With r2SCAN, we obtain for the 60 In atoms in amorphous In-Ga-Zn oxide (In:Ga:Zn = 10:1:1) (defect-free, quenched sample 7) (remark: not checked against measurements; a learned potential made the glass) a mean initial-state In 1s BE shift of the 31 atoms with 5 O nearest neighbors (vs. the overall In mean) of 0.09 eV and a mean initial-state In 1s BE shift of the 29 atoms with 6 O nearest neighbors (vs. the overall In mean) of -0.09 eV.